Computed values

Compound & System & Method & Remark & Change in the electron barrier on polarization switching (pointing away from the electrode minus toward it) [eV] \\
\hline
Ru/o-HfO$_2$/Ru stack in short circuit ((111)-oriented Pca2_1 film, (0001)-oriented metal) & 6 cation planes thick, hcp Ru strained to fit the film, abrupt single-domain model, polarization counted from cubic fluorite, with 1/2 H added for each outermost cation at its top interface, at the top electrode & LDA on r²SCAN+rVV10 geometries & the same calculation in r2SCAN+rVV10 missed its lab check; includes any change in the interface's bonding & 0.03 \\